Calculated properties

r²SCAN+rVV10 run on a-Si3N4 with 4.3 NH2/nm² and 4.3 NH/nm², bis(ethylcyclopentadienyl)ruthenium adsorbed on a full inhibitor layer of acetic acid (bound by AcOH + NH2* → C2H3O2* + NH3; 4.3 per nm²), less one molecule per cell,, 1.16 nm² supercell (remark: one patch of a glass that a learned potential made; the slab has a lower form) finished: minimum interatomic distance between Ru of the adsorbed molecule and H of the inhibitor layer = 2.85 Å, vertical distance of the precursor's Ru above the undisturbed layer's highest heavy atom = 1.0 Å, Bader charge of the adsorbate = 0.04 e
r²SCAN+rVV10 run on bare Cu(111) slab, RuO4 adsorbed on a full inhibitor layer of butylphosphonic acid (bound by BuPO3H2 → PC4H10O3* + ½ H2; 5.4 per nm²), 1.48 nm² supercell (remark: the adsorbed precursor is ionized, so this holds only at about one per cell) finished: minimum interatomic distance between Ru of the adsorbed molecule and H of the inhibitor layer = 2.94 Å, vertical distance of the precursor's Ru above the undisturbed layer's highest heavy atom = 0.8 Å, Bader charge of the adsorbate = -0.46 e
r²SCAN+rVV10 run on amorphous SiO2 with 4.1 OH per 100 Å² of surface, RuO4 adsorbed on a full inhibitor layer of trimethoxy(propyl)silane (bound by Si(nPr)(OMe)3 + H* → SiC5H13O2* + CH4O; 2.8 per nm²), 1.45 nm² supercell (remark: one patch of a glass that a learned potential made; the slab has a lower form) finished: minimum interatomic distance between Ru of the adsorbed molecule and H of the inhibitor layer = 2.96 Å, vertical distance of the precursor's Ru above the undisturbed layer's highest heavy atom = 0.2 Å, Bader charge of the adsorbate = -0.06 e
r²SCAN+rVV10 run on hydroxylated (-111) surface of monoclinic ZrO2, with 4.5 bridging OH groups per nm², bis(ethylcyclopentadienyl)ruthenium adsorbed on a full inhibitor layer of butanethiol (bound by BuSH + OH* → C4H9S* + H2O; 3.0 per nm²), 1.33 nm² supercell finished: minimum interatomic distance between Ru of the adsorbed molecule and H of the inhibitor layer = 3.02 Å, vertical distance of the precursor's Ru above the undisturbed layer's highest heavy atom = 0.2 Å, Bader charge of the adsorbate = 0.02 e